Simulation summary

amorphous indium gallium oxide with an atomic In:Ga ratio of 3:1, O atom (neighbours Ga at 1.89 Å (which has 3 O), In at 2.21 Å (5 O), In at 2.29 Å (6 O), In at 2.37 Å (6 O); 2.66 Å from the defect) at an O vacancy (charge +1; the missing O was bonded to 3 In and 1 Ga; nearest metals Ga at 1.9 Å, In at 2.1 Å, In at 2.4 Å, In at 2.5 Å and In at 3.7 Å) by LAK on r2SCAN geometries (remark: a learned potential made the glass; this form is never the stable one in HSE06) → integrated s spin density within the atom's PAW sphere 0.006 electrons, l = 1 projected spin population in the atom's PAW augmentation sphere 0.059 electrons
low-density amorphous structure of InGaZnO4 at 5.53 grams per cubic centimetre, Ga atom (neighbours O at 1.80, 1.81 and 1.82 Å; nearest metal Zn at 2.96 Å; 1.92 Å from the defect) at an O vacancy (charge +1; the missing O was bonded to 2 In, 1 Ga and 1 Zn; nearest metals Zn at 1.7 Å, Ga at 1.9 Å, In at 2.3 Å, In at 2.7 Å and Zn at 3.8 Å) by LAK on r2SCAN geometries (remark: a learned potential made the glass; this form is never the stable one in HSE06) → integrated s spin density within the atom's PAW sphere 0.007 electrons, l = 1 projected spin population in the atom's PAW augmentation sphere 0.028 electrons, spin-up minus spin-down d occupation in the atom's PAW sphere 0.014 electrons
amorphous mixed oxide of indium, gallium and zinc in the atomic proportions 2:1:1, O atom (neighbours In at 2.04 Å (which has 4 O), In at 2.15 Å (6 O), In at 2.20 Å (5 O), In at 2.24 Å (6 O); 2.71 Å from the defect) at an O vacancy (charge +1; the missing O was bonded to 3 In and 1 Ga; nearest metals In at 1.9 Å, Ga at 2.2 Å, In at 2.7 Å, In at 3.4 Å and In at 3.6 Å) by HSE06 on r2SCAN geometries (remark: a learned potential made the glass; this form is never the stable one in HSE06) → integrated s spin density within the atom's PAW sphere 0.007 electrons, l = 1 projected spin population in the atom's PAW augmentation sphere 0.048 electrons
amorphous mixed oxide of indium, gallium and zinc in the atomic proportions 2:1:2, O atom (neighbours Zn at 1.90 Å (which has 3 O), In at 2.21 Å (4 O), In at 2.27 Å (4 O), In at 2.37 Å (6 O); 2.87 Å from the defect) at an O vacancy (charge +1; the missing O was bonded to 1 In and 3 Zn; nearest metals In at 2.2 Å, Zn at 2.2 Å, Zn at 2.3 Å, Zn at 2.5 Å and Zn at 3.7 Å) by HSE06 on r2SCAN geometries (remark: a learned potential made the glass; it may ionize in a larger cell; this form is never the stable one in HSE06) → integrated s spin density within the atom's PAW sphere 0.012 electrons, l = 1 projected spin population in the atom's PAW augmentation sphere 0.055 electrons
amorphous mixed oxide of indium, gallium and zinc in the atomic proportions 1:3:2, O atom (neighbours Ga at 1.83 Å (which has 4 O), Zn at 1.89 Å (4 O), Zn at 1.91 Å (4 O); 2.87 Å from the defect) at an O vacancy (charge +1; the missing O was bonded to 2 Ga and 2 Zn; nearest metals Zn at 1.4 Å, Ga at 1.8 Å, Zn at 2.3 Å, Ga at 2.3 Å and Ga at 3.4 Å) by LAK on r2SCAN geometries (remark: a learned potential made the glass; this form is never the stable one in HSE06) → integrated s spin density within the atom's PAW sphere 0.004 electrons, l = 1 projected spin population in the atom's PAW augmentation sphere 0.061 electrons
amorphous In-Ga oxide (In:Ga = 2:1), In atom (neighbours O at 2.04, 2.11, 2.16, 2.16 and 2.18 Å; nearest metal Ga at 3.09 Å; 2.27 Å from the defect) at an O vacancy (charge +1; the missing O was bonded to 2 In and 2 Ga; nearest metals In at 1.8 Å, Ga at 2.0 Å, In at 2.3 Å, Ga at 2.8 Å and Ga at 3.4 Å) by HSE06 on r2SCAN geometries (remark: a learned potential made the glass; it may ionize in a larger cell; this form is never the stable one in HSE06) → integrated s spin density within the atom's PAW sphere 0.015 electrons, l = 1 projected spin population in the atom's PAW augmentation sphere 0.014 electrons, spin-up minus spin-down d occupation in the atom's PAW sphere 0.007 electrons
amorphous gallium zinc oxide with an atomic Ga:Zn ratio of 2:1, H atom (neighbours Zn at 1.79 Å (which has 4 O), Zn at 1.93 Å (4 O); nearest O at 2.31 and 2.39 Å) with the most spin in its sphere at interstitial H (charge 0; as H on metal; nearest metals Zn at 1.8 Å, Zn at 1.9 Å, Zn at 2.8 Å, Zn at 3.1 Å and Ga at 3.3 Å) by r²SCAN (remark: a learned potential made the glass; this form is never the stable one in HSE06) → integrated s spin density within the atom's PAW sphere 0.245 electrons
amorphous indium gallium oxide with an atomic In:Ga ratio of 1:1, O atom (neighbours Ga at 1.89 Å (which has 4 O), Ga at 1.91 Å (3 O), Ga at 2.02 Å (5 O); 3.48 Å from the defect) at an O vacancy (charge +1; the missing O was bonded to 3 Ga; nearest metals Ga at 2.0 Å, Ga at 2.0 Å, Ga at 2.4 Å, In at 3.4 Å and Ga at 3.7 Å) by r²SCAN (remark: a learned potential made the glass; it may ionize in a larger cell; this form is never the stable one in HSE06) → integrated s spin density within the atom's PAW sphere 0.005 electrons, l = 1 projected spin population in the atom's PAW augmentation sphere 0.037 electrons